{"compound": "MnFeZn₄", "space_group": "P4/mmm", "system": "uniaxially strained by +0.8% along [100]", "method": "BLYP", "density of states within about 0.2 eV of the Fermi level [states/eV per atom]": 0.556, "spin polarisation near the Fermi level [%]": -26.38, "largest spin moment on one atom [μB]": 2.863}
{"compound": "W₃Mo₂Ru", "space_group": "P4/mmm", "method": "TPSS", "density of states within about 0.2 eV of the Fermi level [states/eV per atom]": 0.921}